compound & space group & system & functional & remark & result \\
\hline
DEZ precursor on the otherwise clean IrO2(110) surface & - & non-dissociative adsorption, θ = 0.83 nm⁻² & r²SCAN+rVV10 & the thin slab distorts; at best metastable, as a reacted form is lower in r2SCAN+rVV10 & deformation energy of the surface 0.24 eV; deformation energy of the adsorbate 0.58 eV; interaction energy of the deformed adsorbate and surface -3.22 eV; nonlocal dispersion term of the adsorption energy -0.65 eV \\
clean (110) surface of GaP & - & reaction Sb(CH3)3(g) → Sb(CH3)2* + CH3* (dissociative adsorption; Sb(CH3)2 goes to the P atom and CH3 to the Ga atom) at two bonded surface atoms (bare Ga and bare P), computational cell spanning 1.25 nm^2 & RPBE//r²SCAN+rVV10 & not checked against measurements & adsorption energy before reaction (negative if bound) -0.22 eV; reaction energy (from the separated reactants to the product) -0.22 eV \\
gaseous TeMe(OSiMe3) & - & name: methyl(trimethylsiloxo)tellurium & ωB97M-V//ωB97X-D3(BJ) & - & Te 5p share of the extra electron's orbital in the relaxed anion 70 %; O 2p share of the extra electron's orbital in the relaxed anion 20 %; share of the extra electron's orbital in the relaxed anion that lies outside the free atoms' occupied shells 4 %; root-mean-square radius of the extra electron's orbital in the relaxed anion 2.0 Å \\
hydroxyl-terminated α-Al2O3(0001) at a bridging OH coverage of 15.3 nm⁻² & - & surface O atom (bonded to 2 Al, and to Al of the adsorbate; level with the adsorbate-free surface's top heavy atom; one of 2 alike) beside the adsorbed product of the step O-H* + O-AlBr2* → (O)2AlBr* + HBr (earlier: AlBr3 monomer binds at O-H and loses Br as HBr), adsorbed at an areal density of 0.73/nm² & r²SCAN ΔSCF on r²SCAN+rVV10 geometries & its lab check passed, but had no case like this; the product may have lower forms & core-level O 1s binding energy (from the vacuum level of the adsorbate-free surface, calibrated to one measured line) 534.12 eV; core-level O 1s binding-energy shift (relative to the substrate's own line) -0.12 eV; initial-state part of the O 1s shift (relative to the substrate's own line) -0.54 eV; final-state (screening) part of the O 1s shift (relative to the substrate's own line) 0.42 eV \\
amorphous InGaZnO_x (In/Ga/Zn molar ratio 1/2/1) & - & O atom (bonded to 2 Ga and 1 Zn; 2.82 Å from the defect) at interstitial H (charge -1; as a hydroxyl; nearest metals Ga at 2.2 Å, Zn at 2.4 Å, Zn at 2.5 Å, Ga at 2.5 Å and Zn at 2.6 Å) & LAK on r²SCAN geometries & such values missed their lab check; a learned potential made the glass; metals trap two of the electrons, and in HSE06 such forms are almost never as stable as charge +1; includes a lasting rearrangement of the glass & quadrupole coupling C_Q of ¹⁷O 5.19 MHz \\
hydroxylated (-111) face of monoclinic-phase HfO2 with singly coordinated OH at 2.3 nm⁻² and bridging OH at 2.3 nm⁻² & - & band of the Si-N stretch of N bonded to two C, Hf and Si (mixed with the symmetric Si-C stretch of CH3 bonded to Si; one mode per cell) at the reacting site after the step O-H* + SiMe2(NMe2)2 → O-SiMe2(NMe2)* + HNMe2, slab model with a cell area of 1.3 nm² & rev-vdW-DF2 & not checked against measurements; the product may have lower forms & infrared intensity (per cell, field normal to the surface) 11 km/mol \\
hydroxylated wurtzite ZnO(0001) with a bridging OH density of 5.6 × 10¹⁴ cm⁻² & - & surface Zn atom (bonded to 4 O, and to F of the adsorbate; 1.1 Å below the adsorbate-free surface's top heavy atom) beside reacted ClF3 (split into ClF2 (on O and Zn) and F (on Zn)), adsorbed at an areal density of 0.92/nm² & r²SCAN ΔSCF on r²SCAN+rVV10 geometries & its lab check passed, but had no case like this; the slab has an unscreened polarization field; the slab's own field lowers the top's lines by roughly 0.2 eV against the substrate's; other products may be lower & core-level Zn 2p3/2 binding-energy shift (relative to the substrate's own line) 0.22 eV; initial-state part of the Zn 2p3/2 shift (relative to the substrate's own line) -0.16 eV \\
clean GaN(10-10) & - & reaction Al(CH3)3(g) → Al(CH3)2* + CH3* (dissociative adsorption; Al(CH3)2 goes to the N atom and CH3 to the Ga atom) at two top atoms that face each other across a trough (bare Ga and bare N), 1.32 nm² cell & transition-state theory on HSE06-D3(BJ)//r²SCAN+rVV10 & r2SCAN+rVV10 missed its lab check on barriers & log10 of the rate constant of crossing the barrier in s⁻¹ (from the adsorbed state, 700 °C) 11.6; log10 of the rate constant of crossing the barrier in s⁻¹ (from the adsorbed state, 900 °C) 11.7; log10 of the rate constant of crossing the barrier in s⁻¹ (from the adsorbed state, 1100 °C) 11.7 \\
GaAl3P4 & P-43m & gallium-site bismuth, alloy with ordered site occupancies & r²SCAN with HSE06 band edges & such peaks were too low in GaN & emission peak if radiative (hole capture at charge 0) 1.06 eV \\
*Al(CH3)2Cl → *Al(CH3)Cl + *CH3 on NiAl(110) (Al/Ni-terminated, Ni precoverage 22.4 nm⁻²) & - & periodic surface cell of 0.94 square nanometres & harmonic transition-state theory on rev-vdW-DF2 & this method missed its lab check on clean surfaces' barriers; the surface itself rearranges; the program warned about an electronic state; the layer rearranges into a higher form than its reference, and a lower one may exist; may be too fast, as any rise to the separated fragments isn't counted & log10 of the forward rate constant in s⁻¹ (200 °C) 11.7; log10 of the forward rate constant in s⁻¹ (300 °C) 11.9; log10 of the forward rate constant in s⁻¹ (400 °C) 12.0 \\
product complex of the gas-phase ligand exchange SiH2I2 + Al(N(CH3)2)3 → SiHI2N(CH3)2 + AlH(N(CH3)2)2 & - & in the singlet electronic state & PW6B95-D3(BJ)//ωB97X-D3(BJ) & not checked against measurements & enthalpy at 298 K relative to the separated reactants -87.7 kJ/mol \\
H-terminated Ge(100)-(2×1) (one H per dimer atom) & - & etch step (*Ge)2(*GeH)GeCl + HF(g) → (*Ge)2GeClF + *GeH2 (HF breaking the Ge-Ge dimer bond), lateral cell size: 1.28 nm² & RPBE//r²SCAN+rVV10 & not checked against measurements & adsorption energy before reaction (negative if bound) -0.11 eV; reaction energy (from the separated reactants to the product) 0.09 eV \\